Computed values

We ran HSE06 on Mn₂O₈V₃ in C2/m, No. 12 and found that its calculated Eg is 2.5 eV.

When AlAs₂Ni₇ in I4/mmm, No. 139 is calculated with r2SCAN, the formation energy per atom is -0.3 eV atom⁻¹.

When the tetragonal spinel Cu₂GeO₄ (110) surface is calculated with r2SCAN, the surface energy is 1.2 J/m^2.

We ran HSE06 on Br₂Ca₃Si in Immm, No. 71 and found that its calculated lowest direct bandgap is 0.86 eV.

We ran G0W0 from r2SCAN (with r2SCAN's spin-orbit coupling added) on Cd₂Hg₂Se₃Te in C2, No. 5 and found that its smallest direct bandgap in single-shot GW (G₀W₀) with spin–orbit effects is 0.44 eV and its calculated Eg,dir − Eg (G0W0+SOC) is 0.00 eV.

When the (010) surface plane of cementite (CFe₃) is calculated with r2SCAN, the surface energy is 2.1 J/m^2.

When the (210) surface of CaMgSi in Pnma is calculated with r2SCAN, the surface energy is 0.9 J/m^2.

We ran r2SCAN on Ir3Si2 in P-6m2 and found that its magnetization M is 0.0 Bohr magnetons per atom.

When the ordered Hf₀.₅Ti₀.₅Ru (110) surface in Fm3̄m, No. 225 is calculated with r2SCAN, the E_vac − EF is 4.4 eV.

When zinc-blende CdSe in F4̄3m, No. 216 is calculated with HSE06, the calculated Eg is 1.5 eV. Experimentally, it has a band gap of 1.7 eV (zincblende, 300 K).

We ran r2SCAN+DMFT at 600 K with U = 7.9 eV and a fixed double counting on CaCo₃Si₂ in Imma, No. 74 (u: 7.9, double counting: fixed, bands: r2scan, kelvin: 600) and found that its percentage of magnetic-ion-derived states at the poorer edge of the DMFT gap Eg, reported as 0 if Eg is zero or set by a wide band is 0.00 %.

We ran r2SCAN on NiFeS4 in P21/c and found that its average potential for lithium uptake down to 0.05 V is 1.94 V, its Li storage capacity down to 0.05 V is 883 mAh/g and its volume change on Li uptake down to 0.05 V is 142 %.